Simulation summary

Ag2BC2 in I4/mmm, no. 139 by optB86b-vdW → calculated E_gap 0.0 eV
SrAuAs in P-6m2 by optB88-vdW → volume 26 Å³ per atom
gamma-LiBO2 by SevenNet-0 (machine-learned potential) → E_f -2.4 eV atom⁻¹ [experiment: LiBO2 (P21/c): formation enthalpy = -246.7 kcal/mol (298 K)]
TiHfTaSe6 in P3m1, no. 156 by HSE06 → calculated E_gap 0.0 eV
La2NiO2 in I4/mmm, on the lattice of La2NiN2 by PBEsol+SOC → calculated E_gap 0.0 eV
Al3PAsSb in P3m1, no. 156 by r2SCAN → E_f -0.5 eV atom⁻¹
Zn2SnS4 in I-42m, no. 121 by LDA → volume 21 Å³ per atom
ordered CsK0.5Rb0.5PtC2 in Cm, no. 8, -3% (010) biaxial strain by GLLB-SC → calculated E_gap 2.4 eV
Mg2Co3As in R-3m, no. 166 by rev-vdW-DF2 → E_f -0.2 eV atom⁻¹
Mo4W5 in P-3m1, no. 164, strained +1.5% in shear between [1-100] and [0001] by PBEsol → softest optical mode frequency at q = 0 (negative if unstable) 116.4 cm⁻¹
ordered Sn0.3Ge0.6Si0.1 in R3m, no. 160 by rev-vdW-DF2 → electronic density of states near the Fermi level (within about 0.2 eV) 0.070 states/eV per atom
CsNaTe in P-6m2, no. 187 by HSE06 → volume 43 Å³ per atom